{"compound": "CH3Cl(ads) → CH3(ads) + Cl(ads) on Al-terminated RuAl(100)", "method": "rev-vdW-DF2", "dTS(C-Cl), breaking bond [angstrom]": 2.27, "TS imaginary mode frequency with a frozen slab (absolute value) [cm^-1]": 295, "net atomic Bader charges summed over the adsorbate in the transition state [e]": -0.58, "ΔE_ZPE‡ for the forward reaction [eV]": -0.10}
{"compound": "Ni3Si", "space_group": "#221", "system": "interstitial O (O_i), energetically preferred site, O with 1 Si and 3 Ni neighbors, H2O as the O source, H2 released", "method": "RPBE on rescaled r²SCAN geometries", "remark": "not checked against measurements", "dissolution energy neglecting zero-point vibrations [eV]": 3.64, "ΔE_sol (with r2SCAN ZPE correction) [eV]": 3.46}
{"compound": "amorphous Si3N4 film surface with NH2 and NH site densities of 4.3 and 4.3 nm⁻², respectively", "system": "reaction Ru(chd)(CO)3 → Ru(chd)(CO)2* + CO (Ru(chd)(CO)3 = tricarbonyl(1,3-cyclohexadiene)ruthenium) at a full inhibitor layer of acetylacetone (enol) (bound by Hacac + NH2* → C5H7O2* + NH3; 3.4 per nm²), less one molecule per cell,, 1.16 nm² surface unit cell", "method": "r²SCAN+rVV10", "remark": "not checked against measurements; a lower path may exist; from a constrained structure, not a true saddle; its edge-sharing tetrahedra may be unusually reactive; one patch of a glass that a learned potential made; the slab has a lower form", "saddle-point energy relative to the isolated reactants [eV]": 1.65, "transition-state energy relative to the adsorbed state [eV]": 2.43, "transition-state energy difference between the inhibited and uninhibited surfaces (inhibited − uninhibited, each at its best site) [eV]": 0.81}
{"compound": "B1 MgO", "system": "C-on-O substitution (C_O), charge +2, spin 1, about C2v symmetry, nucleus: O with 6 Mg at 1.92 to 2.16 Å, 3.11 Å from the atom with the most spin, mean of 2 alike", "method": "DD-PBE0 on HSE06 geometries", "remark": "this charge is never the stable one", "¹⁷O isotropic hyperfine coupling constant [MHz]": -3.63, "uniaxial hyperfine constant b of the oxygen-17 nucleus (A∥ = a + 2b) [MHz]": -1.87, "¹⁷O quadrupole coupling constant [MHz]": -0.57, "spin density integrated over the atom's Voronoi cell [electrons]": 0.019}
{"compound": "a-InGaZnO4 (low density, 4.75 g/cc)", "system": "In atom (neighbours O at 2.08, 2.12, 2.25 and 2.32 Å; nearest metal Ga at 2.95 Å; 1.89 Å from the defect) with the most spin in its sphere at an O vacancy (charge +1; the missing O was bonded to 1 In and 2 Zn; nearest metals In at 1.9 Å, Zn at 2.4 Å, Zn at 2.7 Å, Ga at 3.2 Å and Ga at 3.4 Å)", "method": "LAK on r²SCAN geometries", "remark": "not checked against measurements; a learned potential made the glass; the isotropic part lacks core polarization; this form is never the stable one in HSE06", "a_iso(¹¹⁵In) [MHz]": 4550, "principal ¹¹⁵In hyperfine coupling constant of least magnitude [MHz]": 4463, "second-strongest principal hyperfine coupling to the indium-115 nucleus [MHz]": 4472, "strongest principal hyperfine coupling to the indium-115 nucleus [MHz]": 4714}
{"compound": "GaSb", "space_group": "#216", "system": "slip by 1/2[1-10] on the (111) plane, on the shuffle plane, electron density ne = 2×10²⁰ /cm³ (free carriers)", "method": "DFT (r2SCAN)", "remark": "not checked against measurements", "unstable stacking energy, atoms relaxed only perpendicular to the fault plane [mJ/m²]": 1013, "fractional slip displacement at the energy maximum, relaxed only along the plane normal": 0.5, "τ_max (relaxed only along the normal) [GPa]": 7.87}
{"compound": "amorphous multicomponent oxide with In, Ga and Zn cations in a mole ratio of 2:1:2", "system": "O atom (bonded to 2 In, 1 Ga and 1 Zn at 1.95 to 2.26 Å), sample 3, generated by quenching, no defect introduced", "method": "r²SCAN with semicore states", "remark": "such values missed their lab check; a learned potential made the glass", "¹⁷O QCC (C_Q) [MHz]": 2.40}
{"compound": "aqueous cleavage of the Si-N bond of Si(NH2)2-NH in the ring Si(NH2)2NH(SiH2NH)2 (a cluster model of silicon nitride) by water", "system": "associative route in pure H₂O, 3 explicit waters in addition to the reactants", "method": "ωB97M-V/C-PCM//B3LYP-D4", "remark": "this method missed its lab check", "Gibbs energy change ΔG for forming the prereaction complex from the separated reactants at 25 °C [kJ/mol]": 22.8, "activation free energy from the separated reactants to the first transition state (Si–O bond formation) at 25 °C [kJ/mol]": 81.9, "G_rel of the 1st intermediate (adduct, T = 25 °C, referenced to separated reactants) [kJ/mol]": 14.0, "ΔG(separated reactants → TS2) at 25 °C (H transfer) [kJ/mol]": 44.9, "Gibbs free energy change from the separated reactants to the second intermediate, an adduct, at 25 °C [kJ/mol]": 45.9, "free energy of the product complex with respect to the isolated reactants at 25 °C [kJ/mol]": -25.1}
{"compound": "H3PO4 attack on a WO2(OH)-OWO2OH cluster representing WO3 with W–O bond rupture in aqueous medium", "system": "extra explicit waters: 3, etchant: 1 M, path: new group binds to the metal first", "method": "LC-ωPBE-D3(BJ)/SMD//B3LYP-D4", "remark": "this method missed its lab check; rough, as its top isn't a saddle; the metal has fewer neighbors than in many solids, so may react far more easily than its film; the metal may hold too few waters; ωB97M-V's barriers on metals are below measured ones; forms with a further bridge, which can be much lower, were left out", "effective activation Gibbs energy at 25 °C (maximum rise above the lowest preceding minimum, reactants included) [kJ/mol]": 35.7, "log10 of the Eyring rate constant per bond (s⁻¹) at 25 °C and 1 M etchant": 6.5}
{"compound": "gaseous SiHEt", "system": "name: ethylhydridosilicon", "method": "binary-encounter-Bethe (BEB) theory on Hartree-Fock orbitals with an ωB97M-V threshold", "remark": "not checked against measurements", "total electron-impact ionization cross section at the peak [Å²]": 9.75, "electron ionization (EI) cross-section peak energy [eV]": 64}
{"compound": "P42/nmc tetragonal ZrO2 containing 6.25% titanium on the metal sites", "system": "epitaxially strained to the (111) plane of the polar phase at -3% biaxial strain, in its own lowest-energy orientation, single Zr30Ti2O64 SQS", "method": "DFT (r2SCAN)", "remark": "not checked against measurements; the tetragonal cell is distorted, and is tetragonal only on average", "⟨ε∞⟩": 4.98}
{"compound": "bare W(110)", "system": "ordered monolayer of the phosphonic acid C12H27O3P (R-PO(OH)2 → RPO3* + H2, R = dodecyl)", "method": "rev-vdW-DF2", "remark": "not checked against measurements; a small difference, which magnifies errors", "ΔE per added molecule (3.54 → 4.04 molecules/nm², ΔE < 0 favorable) [eV]": -4.8, "ΔE per added molecule (4.04 → 4.72 molecules/nm², ΔE < 0 favorable) [eV]": -4.6}
{"compound": "p(2×2) buckled-dimer reconstruction of clean Si(100)", "system": "band of the symmetric C-H stretch of CH3 bonded to C (4 modes per cell) at the reacting site after the step Hf(NEtMe)4 → Hf(NEtMe)3* + NEtMe*, 1.2 nm² supercell", "method": "r²SCAN+rVV10", "remark": "the product may have lower forms", "harmonic wavenumber of the lowest mode in the band [cm^-1]": 2987, "upper end of the band's harmonic frequency range [cm^-1]": 3020, "ν̃_harm (E ⊥ surface) [cm^-1]": 3010, "IR frequency in the harmonic approximation, with the E-field along the surface [cm^-1]": 3003}
{"compound": "β-Ga2O3", "space_group": "C2/m", "system": "C migration by the vacancy mechanism, path: the lowest for long-range travel along one line, on O's site, paired with a vacancy of O, charge 0", "method": "DFT (PBEsol)", "remark": "not checked against measurements", "activation energy for migration [eV]": 2.57}
{"compound": "B in an interstitial site at the (111) twin boundary of MnP-structured NiSi", "system": "areal solute density 1/1.14 nm⁻²", "method": "DFT (r2SCAN)", "remark": "not checked against measurements; the cut leaves faces that lie above the crystal's plain ones", "Rice-Wang ΔW_sep per solute, most favorable free-surface site on either side of the fracture (< 0 embrittling) [eV]": -0.48, "ΔW_sep (solute at its lowest-energy fracture-surface site) [J/m^2]": -0.07, "segregation energy at the free surface for the solute in its preferred site on either fracture surface, zero at an interstitial site in bulk NiSi (negative = segregates) [eV]": -2.25}
{"compound": "step in which adsorbed CH2C(O)O and adsorbed O react to give adsorbed CHC(O)O and adsorbed OH on Rh(211)", "method": "optB88-vdW//rev-vdW-DF2", "remark": "the same calculation in rev-vdW-DF2 missed its lab check", "transition-state energy relative to the separately adsorbed reactants [eV]": 1.52}
{"compound": "C-substituted Pbca Hf0.5Zr0.5O2 (antipolar orthorhombic), C/(all cations) = 6.25%", "system": "stress-free, Hf15Zr15C2O64 SQS supercell, one configuration", "method": "DFT-LDA", "remark": "not checked against measurements", "shortest lattice parameter of the pseudocubic cell [angstrom]": 4.982, "intermediate axis length of the pseudocubic unit cell [angstrom]": 5.025, "longest edge of the pseudocubic cell [angstrom]": 5.180}
{"compound": "unsupported 8-cation-layer (011) slab cleaved from ferroelectric o-HfO2 (Pca21)", "system": "[001] polar axis, 1×2 in-plane cell, 3 F⁻ per 74 Å² cell added to the positive side, each paired with one F replacing O on the negative side", "method": "r²SCAN+rVV10", "remark": "not checked against measurements; it may have no barrier to the lower form; only metastable", "cation interlayer relaxation Δd_1,2 vs. bulk (counted from the P+ surface) [%]": -18.9, "cation interlayer relaxation Δd_2,3 vs. bulk (counted from the P+ surface) [%]": 5.9, "cation interlayer relaxation Δd_3,4 vs. bulk (counted from the P+ surface) [%]": -4.1, "cation interlayer relaxation Δd_4,5 vs. bulk (counted from the P+ surface) [%]": -0.8, "cation interlayer relaxation Δd_5,6 vs. bulk (counted from the P+ surface) [%]": -0.2, "cation interlayer relaxation Δd_6,7 vs. bulk (counted from the P+ surface) [%]": 1.8}
{"compound": "gas-phase reaction [BaI2]2 → 2 BaI2", "method": "ωB97M(2)//PBE0-D3(BJ)", "remark": "not checked against measurements", "enthalpy change of dissociation at 298 K [kJ/mol]": 221.8}
{"compound": "gas-phase reaction AlH2(nPr) → AlH3 + propene", "method": "r²SCAN-D4//PBE0-D3(BJ)", "remark": "not checked against measurements", "ΔH_298K for the reaction [kJ/mol]": 114.9}
{"compound": "Ca2Cu2Ga", "space_group": "#71", "system": "r2SCAN-relaxed structure, a < b < c", "method": "DFT (r2SCAN)", "specific Sharvin conductance, (111) plane [×10¹⁵ S/m²]": 0.539}
{"compound": "O-vacancy defect near the interface between Al2O3 and Al0.25Ga0.75N(0001)", "system": "interface 2 between Al0.25Ga0.75N (N face, (000-1)) and amorphous Al2O3, 4.7 Å into the Al2O3, 3 Al nearest neighbours", "method": "HISS", "remark": "one site in one model; the same calculation in HSE06 missed its lab check", "thermodynamic charge transition level ε(+1/0) referenced to the Al0.25Ga0.75N valence band maximum [eV]": 3.55}
{"compound": "V_O–2H complex near the interface of a-Al2O3 on a-InGaZnO4", "system": "a-Al2O3 side of interface 2, d = 5.1 Å", "method": "HISS", "remark": "one site in one model; includes a wider rearrangement of the stack; a lower structure may be missing; the passivant doesn't stay bonded at the defect; an unsure charge correction; not checked against measurements", "reaction energy for defect passivation using H2 molecules as source or sink of atoms, Fermi level at the middle of the amorphous InGaZnO4 band gap (exothermic negative) [eV]": -3.55}
{"compound": "the reaction SiCl2* → SiCl* + Cl* on Si-terminated hexagonal MoSi2(10-11)", "method": "harmonic transition-state theory on optB88-vdW//rev-vdW-DF2", "remark": "the same calculation in rev-vdW-DF2 missed its lab check on barriers; the saddle has no imaginary mode on a rigid slab; the surface itself rearranges", "log10(k1/s⁻¹), forward step, T = 200 °C": 9.8, "log10(k1/s⁻¹), forward step, T = 300 °C": 10.2, "log10(k1/s⁻¹), forward step, T = 400 °C": 10.4, "log₁₀(k_−1/s⁻¹), reverse step, per site with θ = 1 for each reacting adsorbate, T = 300 °C": 7.2, "common logarithm of the reaction probability per molecule striking the surface from the gas at 300 °C": 0.0}
{"compound": "single Se atom on a pristine freestanding h-BN monolayer", "method": "r²SCAN+rVV10", "remark": "r2SCAN+rVV10 missed the one such barrier measured; bonds of the sheet break open", "TS energy for crossing the sheet (free-atom reference) [eV]": 7.37}
{"compound": "2Si+1Ga-backed N dangling-bond trap near Si3N4 on polar-face GaN", "system": "1.5 Å into the amorphous Si3N4 from interface 1, the Ga face, (0001), of GaN against Si3N4, total charge 0, reaction: N-H + H′2 → N-H′ + HH′", "method": "hybrid DFT (HSE06)", "remark": "one path at one site in one model; not checked against measurements", "initial-state energy relative to the isolated neutral passivated site and gas-phase H2 [eV]": 0.87, "E(TS) w.r.t. isolated passivated site (q = 0) + gas-phase H2 [eV]": 2.34, "final-state energy minus the summed energies of the separate neutral passivated site and gas-phase H2 molecule [eV]": 0.87}
{"compound": "amorphous In-Ga-Zn oxide (In:Ga:Zn = 10:1:1)", "system": "O atom (bonded to 4 In; 1.83 Å from the defect) at interstitial H (charge +1; as a hydroxyl; nearest metals In at 2.6 Å, In at 2.6 Å, In at 3.0 Å, In at 3.1 Å and In at 3.2 Å)", "method": "HSE06 on r²SCAN geometries", "remark": "such values missed their lab check; a learned potential made the glass; includes a lasting rearrangement of the glass", "¹⁷O QCC (C_Q) [MHz]": 2.07}
{"compound": "surface reaction SiI3CH2CHCH2_ads → CH2CHCH2_ads + SiI3_ads at the Co/Si-terminated (100) surface of CoSi", "method": "harmonic transition-state theory on RPBE//rev-vdW-DF2", "remark": "a lower path, on which other bonds change too, may exist", "log10(k1/s⁻¹), forward step, T = 200 °C": 3.2, "log10(k1/s⁻¹), forward step, T = 300 °C": 5.1, "log10(k1/s⁻¹), forward step, T = 400 °C": 6.4, "log₁₀(k_−1/s⁻¹), reverse step, per site with θ = 1 for each reacting adsorbate, T = 300 °C": -6.2, "common logarithm of the reaction probability per molecule striking the surface from the gas at 300 °C": -10.6}
{"compound": "tetragonal (P42/nmc) Hf0.5Zr0.5O2 co-doped with 6.25 at.% Gd and 6.25 at.% Ta (cation basis)", "system": "stress-free, Hf14Zr14Gd2Ta2O64 SQS supercell, one configuration", "method": "r²SCAN+rVV10", "remark": "not checked against measurements; 4f levels left out", "calculated bandgap (counting any defect levels) [eV]": 4.35}
{"compound": "reaction Si(GeH3)Cl3⁺(g) → SiCl3⁺(g) + GeH3(g)", "method": "ωB97M-V//ωB97X-D3(BJ)", "remark": "not checked against measurements", "0 K dissociation energy [eV]": 1.33}
{"compound": "the gas-phase reaction Al(MeCp)Cl2 → Al(MeCp)Cl + Cl", "method": "rev-vdW-DF2//PBE0-D3(BJ)", "remark": "not checked against measurements", "ΔH_298K of reaction [kJ/mol]": 452.4}
{"compound": "Si_2O≡Si dangling bond near the Si(001)/HfSiO4 interface", "system": "0.6 Å into the silicon from its lower (001) interface with HfSiO4 (interface 2)", "method": "hybrid DFT (HSE06)", "remark": "one site in one model; this method failed its lab check", "thermodynamic charge-state transition energy (+1/0) from the top of the silicon valence band [eV]": 0.37, "energy from the +1/0 defect level up to the conduction band minimum of silicon [eV]": 0.76, "ε(+1/0) − E_VBM, a-HfSiO4 [eV]": 3.70, "energy from the +1/0 transition level up to the amorphous HfSiO4 CBM [eV]": 2.20}